Calculated properties

Crystal, Space group, Theory, Result, lab value
Cu5SbSiS7, "P1, #1", r2SCAN, volumetric mass density 4.41 g/cm^3; E_compound − E_competing phases 38 meV per atom; energy of cohesion 3.79 eV/atom, -
NiHf8C4S8, P3m1, PBEsol, volumetric mass density 8.38 g/cm^3; E_compound − E_competing phases 122 meV per atom; density of states at the Fermi energy 0.35 per eV per atom, -
Na11CuC12O12N12, "C2, #5", r2SCAN, volumetric mass density 2.68 g/cm^3; E_compound − E_competing phases 27 meV per atom; energy of cohesion 5.18 eV/atom, -
Pt3Au3Zn2Al4, "P-3m1, #164", revTPSS, volumetric mass density 13.15 g/cm^3; density of states at the Fermi energy 0.23 per eV per atom, -
Ca15BeO16, "F-43m, #216", r²SCAN0, volumetric mass density 3.60 g/cm^3; E_compound − E_competing phases 527 meV per atom, -
Sc2BiSb, "R-3m, #166", r²SCAN+rVV10, volumetric mass density 6.73 g/cm^3; E_compound − E_competing phases 7 meV per atom; energy of cohesion 4.44 eV/atom; density of states at the Fermi energy 0.15 per eV per atom, -
alpha-ZrSi, Pnma, r2SCAN, volumetric mass density 5.61 g/cm^3; E_compound − E_competing phases -102 meV per atom; energy of cohesion 6.16 eV/atom; density of states at the Fermi energy 0.22 per eV per atom, density 5.56 g/cm³ (B27 orthorhombic)
SnSb32O47, P1, r²SCANh, volumetric mass density 5.49 g/cm^3, -